Compound  System  Method  Remark  Result
RhF$_6$(ads) → RhF$_5$(ads) + F(ads) on the Rh(111) surface  -  harmonic transition-state theory on rev-vdW-DF2  this method missed its lab check on barriers  log10(k$_1$/s⁻¹), forward step, T = 200 °C 9.7; log10(k$_1$/s⁻¹), forward step, T = 300 °C 10.2; log10(k$_1$/s⁻¹), forward step, T = 400 °C 10.6; log10 of the backward rate constant in site⁻¹ s⁻¹ at 300 °C and unit coverages -0.4; log10 of the reactive sticking probability at 300 °C 0.0
reaction MoH2Cp2* → MoH2(Cp)* + (Cp)* on Mo(321)  -  harmonic transition-state theory on rev-vdW-DF2  this method missed its lab check on barriers; the saddle has no imaginary mode on a rigid slab; it probably has a faster way to split  log10(k$_1$/s⁻¹), forward step, T = 200 °C 12.4; log10(k$_1$/s⁻¹), forward step, T = 300 °C 12.5; log10(k$_1$/s⁻¹), forward step, T = 400 °C 12.5; log10 of the backward rate constant in site⁻¹ s⁻¹ at 300 °C and unit coverages -2.1; log10 of the reactive sticking probability at 300 °C 0.0
CH$_3$N(CH)CH$_3$(ads) → CH$_3$N(CH)CH$_2$(ads) + H(ads) on the Ir(111) surface  -  harmonic transition-state theory on rev-vdW-DF2  this method missed its lab check on barriers  log10(k$_1$/s⁻¹), forward step, T = 200 °C 5.1; log10(k$_1$/s⁻¹), forward step, T = 300 °C 6.5; log10(k$_1$/s⁻¹), forward step, T = 400 °C 7.5; log10 of the backward rate constant in site⁻¹ s⁻¹ at 300 °C and unit coverages 4.5
the reaction Rh(C2H5)Cl2* → Rh(C2H4)Cl2* + H* on Al/Rh-terminated RhAl(110)  -  harmonic transition-state theory on rev-vdW-DF2  this method missed its lab check on barriers  log10(k$_1$/s⁻¹), forward step, T = 200 °C 5.1; log10(k$_1$/s⁻¹), forward step, T = 300 °C 6.5; log10(k$_1$/s⁻¹), forward step, T = 400 °C 7.6; log10 of the backward rate constant in site⁻¹ s⁻¹ at 300 °C and unit coverages 4.0
splitting of surface-bound RuO(Me-amd) into RuO and Me-amd adsorbates on the (10$\bar{1}$1) face of ruthenium  Me-amd: N,N'-dimethylacetamidinate  harmonic transition-state theory on r2SCAN+rVV10//rev-vdW-DF2  the same calculation in rev-vdW-DF2 missed its lab check on barriers  log10(k$_1$/s⁻¹), forward step, T = 200 °C 7.1; log10(k$_1$/s⁻¹), forward step, T = 300 °C 8.3; log10(k$_1$/s⁻¹), forward step, T = 400 °C 9.2; log10 of the backward rate constant in site⁻¹ s⁻¹ at 300 °C and unit coverages 7.4
reaction AlH(hfac)* → AlH* + hfac* on Al-terminated θ-CuAl2(001)  hfac: hexafluoroacetylacetonate  harmonic transition-state theory on RPBE//rev-vdW-DF2  the barrier may be too low, as DFT didn't follow the whole path; DFT didn't follow the whole path  log10(k$_1$/s⁻¹), forward step, T = 200 °C 1.5; log10(k$_1$/s⁻¹), forward step, T = 300 °C 3.7; log10(k$_1$/s⁻¹), forward step, T = 400 °C 5.2
reaction W((CH3)3CN)2(CH3NCH2)(N(CH3)2)* → W((CH3)3CN)2(N(CH3)2)* + CH3NCH2* on Si-terminated tetragonal WSi2(112)  -  harmonic transition-state theory on optB88-vdW//rev-vdW-DF2  the same calculation in rev-vdW-DF2 missed its lab check on barriers; the barrier may be too low, as DFT didn't follow the whole path  log10(k$_1$/s⁻¹), forward step, T = 200 °C 9.3; log10(k$_1$/s⁻¹), forward step, T = 300 °C 10.0; log10(k$_1$/s⁻¹), forward step, T = 400 °C 10.5
reaction Al(C2H5)* → Al* + C2H5* on Al-terminated RuAl(100)  -  harmonic transition-state theory on RPBE//rev-vdW-DF2  -  log10(k$_1$/s⁻¹), forward step, T = 200 °C 10.3; log10(k$_1$/s⁻¹), forward step, T = 300 °C 10.6; log10(k$_1$/s⁻¹), forward step, T = 400 °C 10.9; log10 of the backward rate constant in site⁻¹ s⁻¹ at 300 °C and unit coverages 7.8
the reaction cyclo[C(CH2CH3)CH2CH2CH2CH]* → cyclo[C(CH2CH3)CH2CH2CHCH]* + H* on Ni(111)  -  harmonic transition-state theory on RPBE//rev-vdW-DF2  the reactant is unbound in this method, so this means little  log10(k$_1$/s⁻¹), forward step, T = 200 °C 10.6; log10(k$_1$/s⁻¹), forward step, T = 300 °C 11.1; log10(k$_1$/s⁻¹), forward step, T = 400 °C 11.4
CH$_3$O* → CH$_3$* + O* on the Si-terminated (10$\bar{1}$1) surface of hexagonal MoSi$_2$  -  harmonic transition-state theory on r2SCAN+rVV10//rev-vdW-DF2  the same calculation in rev-vdW-DF2 missed its lab check on barriers  log10(k$_1$/s⁻¹), forward step, T = 200 °C -5.2; log10(k$_1$/s⁻¹), forward step, T = 300 °C -1.9; log10(k$_1$/s⁻¹), forward step, T = 400 °C 0.4; log10 of the backward rate constant in site⁻¹ s⁻¹ at 300 °C and unit coverages -10.7
reaction Ta((CH3)3CN)(N(CH3)2)2(NH)* → Ta((CH3)3CN)(HN(CH3)2)(N(CH3)2)N* on N-terminated ε-TaN(10-11)  -  harmonic transition-state theory on optB88-vdW//rev-vdW-DF2  the same calculation in rev-vdW-DF2 missed its lab check on barriers  log10(k$_1$/s⁻¹), forward step, T = 200 °C 2.5; log10(k$_1$/s⁻¹), forward step, T = 300 °C 4.4; log10(k$_1$/s⁻¹), forward step, T = 400 °C 5.8; log10 k$_b$(300 °C) in s⁻¹, backward reaction 4.4
reaction cyclo[CH2CH2CH2CH2CH]* → cyclo[CH2CH2CH2CHCH]* + H* on Si-terminated ZrSi2(021) (axes c < a < b)  -  harmonic transition-state theory on rev-vdW-DF2  this method missed its lab check on barriers  log10(k$_1$/s⁻¹), forward step, T = 200 °C -0.8; log10(k$_1$/s⁻¹), forward step, T = 300 °C 1.5; log10(k$_1$/s⁻¹), forward step, T = 400 °C 3.1; log10 of the backward rate constant in site⁻¹ s⁻¹ at 300 °C and unit coverages 2.0
the reaction HCN* → CH* + N* on N/Ti-terminated TiN(100)  -  harmonic transition-state theory on rev-vdW-DF2  this method missed its lab check on barriers  log10(k$_1$/s⁻¹), forward step, T = 200 °C -14.4; log10(k$_1$/s⁻¹), forward step, T = 300 °C -9.7; log10(k$_1$/s⁻¹), forward step, T = 400 °C -6.4; log10 of the backward rate constant in site⁻¹ s⁻¹ at 300 °C and unit coverages 5.5; log10 of the reactive sticking probability at 300 °C -20.8
ALD surface step Al(CH$_3$CH(CH$_2$)CH$_3$)F$_2$* → AlF$_2$* + CH$_3$CH(CH$_2$)CH$_3$* on the Al/Ir-terminated IrAl(110) slab  -  harmonic transition-state theory on r2SCAN+rVV10//rev-vdW-DF2  the same calculation in rev-vdW-DF2 missed its lab check on barriers; an earlier saddle may be higher; no saddle was found on the path  log10(k$_1$/s⁻¹), forward step, T = 200 °C 11.7; log10(k$_1$/s⁻¹), forward step, T = 300 °C 12.0; log10(k$_1$/s⁻¹), forward step, T = 400 °C 12.3; log10 of the backward rate constant in site⁻¹ s⁻¹ at 300 °C and unit coverages 9.2; log10 of the reactive sticking probability at 300 °C 0.0
elementary step HCO* + * → CO* + H* on Al$_3$Ti(110) with Al termination  -  harmonic transition-state theory on optB88-vdW//rev-vdW-DF2  the same calculation in rev-vdW-DF2 missed its lab check on barriers  log10(k$_1$/s⁻¹), forward step, T = 200 °C 8.3; log10(k$_1$/s⁻¹), forward step, T = 300 °C 9.3; log10(k$_1$/s⁻¹), forward step, T = 400 °C 10.1; log10 of the backward rate constant in site⁻¹ s⁻¹ at 300 °C and unit coverages 8.0
surface reaction SiH$_2$F_ads → SiH$_2$_ads + F_ads on NiSi(111), Ni/Si termination  -  harmonic transition-state theory on optB88-vdW//rev-vdW-DF2  the same calculation in rev-vdW-DF2 missed its lab check on barriers  log10(k$_1$/s⁻¹), forward step, T = 200 °C 6.0; log10(k$_1$/s⁻¹), forward step, T = 300 °C 7.1; log10(k$_1$/s⁻¹), forward step, T = 400 °C 7.9; log10 of the backward rate constant in site⁻¹ s⁻¹ at 300 °C and unit coverages 3.6
Al(C$_2$H$_5$)$_3$F + TaF$_4$ → Al(C$_2$H$_5$)$_2$F + Ta(C$_2$H$_5$)F$_4$ reaction with all species adsorbed on Al-terminated Al$_3$Ta(110)  -  harmonic transition-state theory on optB88-vdW//rev-vdW-DF2  the same calculation in rev-vdW-DF2 missed its lab check on barriers; the saddle is only one stage's, and another may be higher; DFT didn't follow the whole path  log10 k$_{fwd}$ (s⁻¹ per site, unit coverages) at 200 °C 5.2; log10 k$_{fwd}$ (s⁻¹ per site, unit coverages) at 300 °C 6.4; log10 k$_{fwd}$ (s⁻¹ per site, unit coverages) at 400 °C 7.3; log10 of the backward rate constant in site⁻¹ s⁻¹ at 300 °C and unit coverages 6.4
the reaction MoOCl* → MoO* + Cl* on Si-terminated Mo5Si3(110)  -  harmonic transition-state theory on r2SCAN+rVV10//rev-vdW-DF2  the same calculation in rev-vdW-DF2 missed its lab check on barriers; no saddle, and the path may rise further  log10(k$_1$/s⁻¹), forward step, T = 200 °C 10.3; log10(k$_1$/s⁻¹), forward step, T = 300 °C 10.7; log10(k$_1$/s⁻¹), forward step, T = 400 °C 11.0; log10 of the backward rate constant in site⁻¹ s⁻¹ at 300 °C and unit coverages 11.8
loss of SiCl$_2$ from cyclo[C(CH$_3$)(SiCl$_2$)CHCHCHCH](a) to give MeCp(a) + SiCl$_2$(a) on PtSi (Si-terminated (011) surface, cell edges b < a < c)  -  harmonic transition-state theory on optB88-vdW//rev-vdW-DF2  the same calculation in rev-vdW-DF2 missed its lab check on barriers; a much lower path may exist  log10(k$_1$/s⁻¹), forward step, T = 200 °C -0.9; log10(k$_1$/s⁻¹), forward step, T = 300 °C 1.8; log10(k$_1$/s⁻¹), forward step, T = 400 °C 3.7; log10 of the backward rate constant in site⁻¹ s⁻¹ at 300 °C and unit coverages 4.5
elementary step Mo(NH$_2$)(HF)F$_2$* → Mo(NH$_2$)F$_2$* + HF* on the Mo/N termination of β-Mo$_2$N(001)  -  harmonic transition-state theory on rev-vdW-DF2  this method missed its lab check on barriers  log10(k$_1$/s⁻¹), forward step, T = 200 °C 10.8; log10(k$_1$/s⁻¹), forward step, T = 300 °C 11.1; log10(k$_1$/s⁻¹), forward step, T = 400 °C 11.4; log10 of the backward rate constant in site⁻¹ s⁻¹ at 300 °C and unit coverages 9.1
surface reaction C$_2$H$_6$_ads → C$_2$H$_5$_ads + H_ads on NiAl(110), Al/Ni termination  -  harmonic transition-state theory on r2SCAN+rVV10//rev-vdW-DF2  the same calculation in rev-vdW-DF2 missed its lab check on barriers  log10(k$_1$/s⁻¹), forward step, T = 200 °C -0.4; log10(k$_1$/s⁻¹), forward step, T = 300 °C 1.7; log10(k$_1$/s⁻¹), forward step, T = 400 °C 3.1; log10 of the backward rate constant in site⁻¹ s⁻¹ at 300 °C and unit coverages 7.5; log10 of the reactive sticking probability at 300 °C -10.5
the reaction SiF3CH3* → SiF2CH3* + F* on Si-terminated CoSi2(111)  -  harmonic transition-state theory on r2SCAN+rVV10//rev-vdW-DF2  the same calculation in rev-vdW-DF2 missed its lab check on barriers  log10(k$_1$/s⁻¹), forward step, T = 200 °C 0.3; log10(k$_1$/s⁻¹), forward step, T = 300 °C 2.4; log10(k$_1$/s⁻¹), forward step, T = 400 °C 3.8; log10 of the backward rate constant in site⁻¹ s⁻¹ at 300 °C and unit coverages 0.4; log10 of the reactive sticking probability at 300 °C -10.7
reaction H2* → 2 H* on Sc/Si-terminated ScSi(010) (axes c < a < b)  -  harmonic transition-state theory on r2SCAN+rVV10//rev-vdW-DF2  the same calculation in rev-vdW-DF2 missed its lab check on barriers; the program warned about an electronic state  log10(k$_1$/s⁻¹), forward step, T = 200 °C 7.3; log10(k$_1$/s⁻¹), forward step, T = 300 °C 8.1; log10(k$_1$/s⁻¹), forward step, T = 400 °C 8.7; log10 of the backward rate constant in site⁻¹ s⁻¹ at 300 °C and unit coverages 3.5; log10 of the reactive sticking probability at 300 °C -3.8
CHCHCHCHCH* formation from adsorbed cyclopentadienyl on Co(0001)  -  harmonic transition-state theory on rev-vdW-DF2  this method missed its lab check on barriers  log10(k$_1$/s⁻¹), forward step, T = 200 °C 4.8; log10(k$_1$/s⁻¹), forward step, T = 300 °C 6.2; log10(k$_1$/s⁻¹), forward step, T = 400 °C 7.1; log10 k$_b$(300 °C) in s⁻¹, backward reaction 8.2
Al(C$_2$H$_5$)$_3$(ads) → Al(C$_2$H$_5$)$_2$(ads) + C$_2$H$_5$(ads) on Al$_3$Sc(111) (Al/Sc termination, Al precoverage 16.4 nm⁻²)  slab cell with a surface area of 1.16 nm²  harmonic transition-state theory on RPBE//rev-vdW-DF2  the surface itself rearranges; an adsorbed state may be short-lived; may be too fast, as any rise to the separated fragments isn't counted  log10(k$_1$/s⁻¹), forward step, T = 200 °C 10.0; log10(k$_1$/s⁻¹), forward step, T = 300 °C 10.5; log10(k$_1$/s⁻¹), forward step, T = 400 °C 10.8
reaction HMe-amd* → Me-amd* + H* on Si-terminated NiSi2(111)  HMe-amd: N,N'-dimethylacetamidine, Me-amd: N,N'-dimethylacetamidinate  harmonic transition-state theory on RPBE//rev-vdW-DF2  -  log10(k$_1$/s⁻¹), forward step, T = 200 °C 5.5; log10(k$_1$/s⁻¹), forward step, T = 300 °C 6.8; log10(k$_1$/s⁻¹), forward step, T = 400 °C 7.7; log10 of the backward rate constant in site⁻¹ s⁻¹ at 300 °C and unit coverages 4.9; log10 of the reactive sticking probability at 300 °C -8.2
SiBr$_3$Cl(ads) → SiBr$_2$Cl(ads) + Br(ads) on Si-terminated C54-phase TiSi$_2$(111)  -  harmonic transition-state theory on optB88-vdW//rev-vdW-DF2  the same calculation in rev-vdW-DF2 missed its lab check on barriers  log10(k$_1$/s⁻¹), forward step, T = 200 °C 8.4; log10(k$_1$/s⁻¹), forward step, T = 300 °C 9.2; log10(k$_1$/s⁻¹), forward step, T = 400 °C 9.7; log10 of the backward rate constant in site⁻¹ s⁻¹ at 300 °C and unit coverages 0.6; log10 of the reactive sticking probability at 300 °C -3.0
on-surface decomposition Al(N(CH$_3$)$_2$)* → Al* + N(CH$_3$)$_2$* over Al/Co-terminated CoAl(110)  -  harmonic transition-state theory on optB88-vdW//rev-vdW-DF2  the same calculation in rev-vdW-DF2 missed its lab check on barriers  log10(k$_1$/s⁻¹), forward step, T = 200 °C -1.1; log10(k$_1$/s⁻¹), forward step, T = 300 °C 1.1; log10(k$_1$/s⁻¹), forward step, T = 400 °C 2.6; log10 of the backward rate constant in site⁻¹ s⁻¹ at 300 °C and unit coverages 8.6
step in which surface-bound cyclopentadienyl reacts with one O adatom to leave the CCHCHCHCH ring and OH bound to W(110)  -  harmonic transition-state theory on rev-vdW-DF2  this method missed its lab check on barriers  log10 k$_{fwd}$ (s⁻¹ per site, unit coverages) at 200 °C -1.2; log10 k$_{fwd}$ (s⁻¹ per site, unit coverages) at 300 °C 1.3; log10 k$_{fwd}$ (s⁻¹ per site, unit coverages) at 400 °C 3.1; log10 of the backward rate constant in site⁻¹ s⁻¹ at 300 °C and unit coverages 10.0
reaction EtCpH* → (EtCp)* + H* on Ru/Si-terminated CsCl-type RuSi(110)  EtCpH: 1-ethylcyclopentadiene  harmonic transition-state theory on optB88-vdW//rev-vdW-DF2  the same calculation in rev-vdW-DF2 missed its lab check on barriers  log10(k$_1$/s⁻¹), forward step, T = 200 °C 6.0; log10(k$_1$/s⁻¹), forward step, T = 300 °C 7.3; log10(k$_1$/s⁻¹), forward step, T = 400 °C 8.3; log10 of the backward rate constant in site⁻¹ s⁻¹ at 300 °C and unit coverages 7.7; log10 of the reactive sticking probability at 300 °C -0.4
the reaction SiH3N(CH3)2* → N(CH3)2* + SiH3* on Si-terminated TaSi2(10-12)  -  harmonic transition-state theory on rev-vdW-DF2  this method missed its lab check on barriers; the saddle has no imaginary mode on a rigid slab  log10(k$_1$/s⁻¹), forward step, T = 200 °C 10.4; log10(k$_1$/s⁻¹), forward step, T = 300 °C 10.9; log10(k$_1$/s⁻¹), forward step, T = 400 °C 11.2; log10 of the backward rate constant in site⁻¹ s⁻¹ at 300 °C and unit coverages 8.4; log10 of the reactive sticking probability at 300 °C 0.0
SiI$_3$N(C(CH$_3$)(NCH$_3$))(CH$_3$)_ad → Me-amd_ad + SiI$_3$_ad at the Si-terminated (011) surface of MnP-structured RhSi (b < a < c)  Me-amd: N,N'-dimethylacetamidinate  harmonic transition-state theory on optB88-vdW//rev-vdW-DF2  the same calculation in rev-vdW-DF2 missed its lab check on barriers; a lower, chelated state may have been missed; only an estimate, as no saddle converged; a reactant or product has no intact minimum; further bonds break past the saddle  log10(k$_1$/s⁻¹), forward step, T = 200 °C 8.8; log10(k$_1$/s⁻¹), forward step, T = 300 °C 9.7; log10(k$_1$/s⁻¹), forward step, T = 400 °C 10.3